First-principles data

Calculations on an O atom (bonded to 1 Ga and 3 Zn at 1.95 to 2.09 Å) in amorphous 2:1:3 indium-gallium-zinc oxide (quenched sample no. 7, free of defects) with HSE06 on r2SCAN geometries (remark: such values missed their lab check; a learned potential made the glass) yield a quadrupole coupling C_Q of ¹⁷O of 3.34 MHz.

Calculations on an As vacancy near the interface of Al2O3 on As-terminated In0.5Ga0.5As(001) (6.8 Å into the In0.5Ga0.5As from interface 1, the upper As-terminated (001) face of In0.5Ga0.5As against Al2O3, at a site bonded to 2 Ga + 2 In) with r²SCAN (remark: one site in one model; includes a wider rearrangement of the stack; the same calculation in HSE06 missed its lab check) yield an effective correlation energy U (charge -1) of 0.34 eV.

With HSE06, we obtain for a scandium–gallium defect pair (ScMg–GaMg) in magnesium monoxide (MgO) (space group Fm-3m) (charge +1, spin 1/2, about C2v symmetry, nucleus: Sc with 6 O at 2.09 to 2.12 Å, part of the defect, 3.07 Å from the atom with the most spin) (remark: transition-metal guests' couplings missed their lab check; this charge is never the stable one) an isotropic ⁴⁵Sc hyperfine coupling a of 5.08 MHz and an axial ⁴⁵Sc hyperfine coupling b (A∥ = a + 2b) of 0.57 MHz.

With PBEsol on rescaled r2SCAN geometries, we obtain for S trapped at a vacancy of Ti in TiSi (space group Pnma) (S next to 1 Si and 4 Ti, host Si displaced off the lattice sites) (remark: not checked against measurements) a binding energy of interstitial S to the vacancy (positive if they attract, without zero-point energy) of 2.98 eV and a binding energy of interstitial S to the vacancy (positive if they attract, with zero-point energy from r2SCAN) of 2.99 eV.

With B3LYP-D4/C-PCM with no outer waters, we obtain for aqueous-phase [Ga(C3H4N2)2(OH)(H2O)3]2+ (octahedral, singlet, ligand bound by 2 ring N, protonated at ring N ×2; ligand, in any protonation state: imidazole) a highest harmonic wavenumber of 3818 cm-1.

With optB88-vdW//rev-vdW-DF2, we obtain for CH3OH on the Al-terminated (110) surface of D0₂₃ ZrAl3 (remark: the same calculation in rev-vdW-DF2 missed its lab check) an adsorption energy (negative if bound) of -0.81 eV and a formation energy (against CH4(g), H2O(g) and H2(g)) of 0.34 eV.

With LAK on r2SCAN geometries, we obtain for α-Ga2O3 (R-3c) with a 6.25% Sb fraction on the Ga sublattice (2.6×10²¹ cm⁻³) (periodically repeated neutral dopants, lattice constants fixed at the undoped r2SCAN values, no SOC) (remark: not checked against measurements; the conduction band edge is ill-defined) a shift on doping of the lowest level into which the conduction band edge splits of -1.487 eV, a spectral weight of the lowest level into which the conduction band edge splits of 45 %, a shift on doping of the second-lowest level into which the conduction band edge splits of 0.752 eV and a spectral weight of the second-lowest level into which the conduction band edge splits of 53 %.

Calculations on the aqueous reaction Si(CH3)2(OSiH3)(CH=CH2) + HF → SiF(CH3)2(CH=CH2) + SiH3(OH) (un-ionized molecules at 1 M in pure water, without explicit solvation) with r2SCAN-D4/SMD//B3LYP-D4 (remark: checked against only a few measurements; the continuum hydrates HF too weakly) yield a Gibbs energy of reaction at 25 °C of -36.8 kJ/mol.